First-principles data

## orthorhombic TiSi (titanium silicide) [Pnma, #62], free-standing [001] nanowire (d = 0.82 nm), 18-atom Ti9Si9 repeat unit
PBEsol on rescaled r2SCAN geometries results
min. on-site moment μ_min (negative if antiparallel to μ_max): -0.08 Bohr magnetons
Σμ_i over all atoms in the 18-atom cell: 0.33 Bohr magnetons

## cubic ZrN (zirconium nitride) [Fm-3m, #225], free-standing [111] nanowire (d = 0.62 nm), 20-atom Zr10N10 repeat unit
DFT (r2SCAN) results
remark: magnetic here, unlike the bulk, perhaps spuriously; another spin state competes
min. on-site moment μ_min (negative if antiparallel to μ_max): 0.00 Bohr magnetons
Σμ_i over all atoms in the 20-atom cell: 2.09 Bohr magnetons